Calculated properties

Q: What does CCSD(T)//ωB97X-D3(BJ) give for the gas-phase reaction e + MoCl4I → MoCl3I + Cl⁺ + 2e (remark: not checked against measurements; some of this molecule's thresholds have a large triples correction)?
A: The 0 K thermochemical threshold energy is 14.80 eV.

Q: What does RPBE give for columbium in Im-3m, No. 229 (remark: has imaginary modes)?
A: The relaxed volume difference with respect to the rev-vdW-DF2 value is 3.4 %.

Task: estimate the optB88-vdW//rev-vdW-DF2 result for the reaction cyclo[CH(O)CHCHCHCHCH]* → cyclo[CCH(O)CHCHCHCH]* + H* on Mo(111) (remark: the same calculation in rev-vdW-DF2 missed its lab check).
Answer: transition-state energy relative to the adsorbed reactant 0.74 eV

Q: What does LC-ωPBE-D3(BJ)/SMD//B3LYP-D4 give for the Si–N scission reaction between F⁻ and a water-solvated silicon nitride cluster (Si(NHSiH3)2F-NHSiH3) (1 M etchant, 3 more waters treated explicitly, associative channel, distinct from the lowest-lying path found) (remark: this method missed its lab check; ωB97M-V's Si-N barriers are far below those from measured etch rates)?
A: The Gibbs free energy barrier at 25 °C (largest rise from the reactants or any preceding minimum) is 94.0 kJ mol⁻¹.

Task: estimate the DFT (PBEsol) result for a lone Rh adatom on an Ag-doped Rh(111) surface (1/4 of top-layer sites substituted) (remark: not checked against measurements; functionals disagree on its spin; the added element's arrangement is assumed).
Answer: lowest-barrier direction's hop activation energy 0.975 eV and E_a for exchange with a surface atom 1.516 eV

Q: What does ωB97M-V//ωB97X-D3(BJ) give for the gas-phase dissociation NiOF⁻ → NiO + F⁻ (remark: not checked against measurements; the double hybrid and the other functionals disagree)?
A: The dissociation energy (T = 0 K) is 4.34 eV.

Q: What does hybrid DFT (HSE06) give for scandium-doped Hf0.25Zr0.75O2 in the polar Pca2_1 phase, Sc on 6.25% of cation sites with compensating V_O on 1.56% of O sites (fully relaxed, one Zr23Hf7Sc2O63 special quasirandom structure (SQS), single-domain, x_1 along the long axis and x_3 along P, with P referenced to fluorite) (remark: not checked against measurements)?
A: The piezoelectric constant e33 is -1.17 C/m2, the piezoelectric constant e31 is -1.68 C/m2, the piezoelectric constant e32 is -1.54 C/m2, the piezoelectric constant e15 is -0.27 C/m2 and the piezoelectric constant e24 is 0.59 C/m2.

Task: estimate the DFT-LDA result for polar orthorhombic (Pca21) ZrO2 with Ti on 6.25% of the cation sites ((111) film at 0% biaxial strain, one quasi-random Zr30Ti2O64 cell, lowest unconstrained path found for polarization reversal in 32 formula units) (remark: not checked against measurements).
Answer: energy barrier to polarisation reversal, ΔE_b 32.3 meV per formula unit

Task: estimate the LAK on r²SCAN geometries result for an O atom (bonded to 2 In and 1 Ga; 3.12 Å from the defect) at interstitial H (charge -1; as a hydroxyl; nearest metals Zn at 2.5 Å, Ga at 2.8 Å, In at 2.8 Å, In at 3.0 Å and In at 3.0 Å) in amorphous InGaZnO_x (In/Ga/Zn molar ratio 2/1/1) (remark: such values missed their lab check; a learned potential made the glass; it may ionize in a larger cell; metals trap two of the electrons, and in HSE06 such forms are almost never as stable as charge +1).
Answer: nuclear quadrupole coupling constant C_Q of ¹⁷O 4.73 MHz

Task: estimate the r²SCAN-D4//ωB97X-D3(BJ) result for Br⁻ formation from gaseous ReOBr by electron-induced ion-pair dissociation, leaving ReO⁺ (remark: not checked against measurements; a ground state's spin is unsure).
Answer: 0 K thermochemical threshold energy 9.36 eV

Q: What does DFT-LDA give for monoclinic (P21/c) ZrO2 with Te on 12.5% of the cation sites (stress-free, one quasi-random Zr28Te4O64 cell) (remark: not checked against measurements)?
A: The energy above the polar orthorhombic phase (Pca2_1) is -38.1 meV per formula unit.

Q: What does DD-r²SCAN give for P on Hf's site in monoclinic HfO2 in P21/c (net spin 0 μB at charge +1 and 1 μB at charge 0, in a metastable form at charge +1) (remark: one charge is never the lowest (negative U); one vibration describes it poorly; such values missed their lab check)?
A: The electron–phonon coupling strength (Huang–Rhys factor) in charge state +1, from the geometry of charge state 0 is 40, the effective mode energy in charge state +1, one-dimensional +1/0 configuration coordinate is 70 meV and the effective mode energy in charge state 0, one-dimensional +1/0 configuration coordinate is 33 meV.

Task: estimate the scalar-relativistic r²SCAN result for a neutral Zn atom interacting with a second neutral Zn atom in vacuum (lowest-energy state found, ratio of the interatomic potential to the unscreened nuclear repulsion) (remark: not checked against measurements).
Answer: screening function φ(2 Å) 0.000211, screening function φ(2.2 Å) 9.14e-05, screening function φ(2.4 Å) 3.09e-05, screening function φ(2.6 Å) 1.67e-06 and screening function φ(2.8 Å) -1.09e-05

Q: What does r²SCAN + transition-state theory give for interstitial H in amorphous In-Ga-Zn-O with an In:Ga:Zn atomic ratio of 1:3:2 (168-atom cell, configuration 2) (remark: a learned potential made the glass; the activation energy is too high, to judge by measurements)?
A: The activation energy for defect diffusion (charge +1, 100–400 °C) is 1.31 eV and the log10 of the Arrhenius prefactor of the diffusivity in cm²/s for charge +1 between 100 and 400 °C is -0.9.

Task: estimate the hybrid DFT (HSE06) result for an indium dopant on a silicon site (In_Si) in 4H-carborundum in P63mc, No. 186 (4H polytype, charge 0, spin 1/2, on the hexagonal site of Si, about C1 symmetry, nucleus: In with 4 C at 2.10 to 2.18 Å, part of the defect, 2.18 Å from the atom with the most spin).
Answer: NQCC of ¹¹⁵In 335 MHz, quadrupole asymmetry parameter 0.25, spin-up minus spin-down electron count in the atom's Voronoi cell 0.044 electrons, PAW-sphere s spin population of the atom -0.009 electrons, PAW-sphere p spin population of the atom 0.056 electrons and d-orbital spin population in the atom's PAW sphere 0.018 electrons

Q: What does r²SCAN+rVV10 give for Hf(NMe2)4 adsorbed on Ge(100)-(2×1), with one Cl on each dimer atom (non-dissociative adsorption, θ = 0.78 nm⁻²) (remark: the gap nearly closes, so it's sensitive to the cell and method; at best metastable, as a reacted form is lower in r2SCAN+rVV10)?
A: The min. nonbonded d(Hf···Cl), Hf in adsorbate, Cl in surface is 4.03 Å and the largest change in d(Hf–N) from the free to the adsorbed molecule is 0.016 Å.

Q: What does transition-state theory on rev-vdW-DF2//r²SCAN+rVV10 give for Mo(CO)6 adsorbed on amorphous MoO3 with 4.1 OH per nm² (a model of molybdenum's native oxide) (1.46 nm² cell) (remark: not checked against measurements; one patch of a glass that a learned potential made)?
A: The activation energy of non-dissociative desorption at 250 °C (Arrhenius) is 0.49 eV, the log10 of the molecular desorption rate constant in s⁻¹ at 150 °C is 11.0, the log10 of the molecular desorption rate constant in s⁻¹ at 250 °C is 12.2 and the log10 of the molecular desorption rate constant in s⁻¹ at 350 °C is 12.9.

Task: estimate the DFT (r2SCAN) result for amorphous indium zinc oxide (In:Zn = 2:1) with self-trapped holes forming a peroxide defect of charge +2 (on atoms within a few Å of an O site at the top of the valence band, originally bonded to Zn at 1.98 Å, Zn at 1.98 Å, In at 2.09 Å, In at 2.21 Å, Fermi level at the conduction band minimum, against the perfect film) (remark: a learned potential made the glass; not checked against measurements, and a related check on crystals missed; one site in one model; the holes would rather be in the valence band).
Answer: formation energy in charge state +2 2.09 eV

Q: What does r²SCAN-D4//ωB97X-D3(BJ) give for the gas-phase dissociative electron attachment e⁻ + InMe(OMe)2 → InMe(OMe) + OCH3⁻ (remark: not checked against measurements)?
A: The 0 K thermochemical threshold energy is 1.41 eV.

Task: estimate the r²SCAN+rVV10 result for a C atom (bonded to O and 2 C; one of 6 alike) of gaseous tris(acetylacetonato)gallium (Ga(acac)3) (isolated molecule).
Answer: d_C-O 1.27 Å, shortest C–C bond length 1.40 Å and C-C bond length (max) 1.50 Å

Q: What does ωB97M-V//ωB97X-D3(BJ) give for gaseous WCl2Br (name: bromodichlorotungsten)?
A: The proportion of W 5d character in the vertically ionised molecular orbital is 74 %, the proportion of Cl 3p character in the vertically ionised molecular orbital is 24 % and the √⟨r²⟩ of the orbital emptied upon vertical ionization is 1.6 Å.

Q: What does RPBE//rev-vdW-DF2 give for an adlayer of SiH3 on Si-terminated hexagonal MoSi2(10-11) (1.07 nm² cell) (remark: not checked against measurements)?
A: The average formation energy per adsorbed species at 0.9 per square nanometre, relative to SiH4 and H2 in the gas phase is -0.27 eV, the average formation energy per adsorbed species at 2.8 per square nanometre, relative to SiH4 and H2 in the gas phase is -0.13 eV and the average formation energy per adsorbed species at 3.7 per square nanometre, relative to SiH4 and H2 in the gas phase is -0.08 eV.

Q: What does scalar-relativistic r²SCAN give for an isolated pair of neutral Li and Ta atoms (lowest electronic state found, spin-unrestricted)?
A: The ⟨S^2⟩ at 1.5 Å separation is 0.00, the ⟨S^2⟩ at 1.6 Å separation is 6.17, the ⟨S^2⟩ at 1.8 Å separation is 6.09, the ⟨S^2⟩ at 2 Å separation is 6.06 and the ⟨S^2⟩ at 2.2 Å separation is 6.06.

Task: estimate the PBEsol ΔSCF on r²SCAN+rVV10 geometries result for a Ti atom (bonded to 3 O and 5 C) of gaseous trimethoxo(pentamethylcyclopentadienyl)titanium (Ti(C5Me5)(OMe)3) (free molecule) (remark: less sure for a transition metal in a compound).
Answer: ΔBE(Ti 2p3/2) vs. gas-phase TiCl4 (reference Ti bonded to 4 Cl) -3.31 eV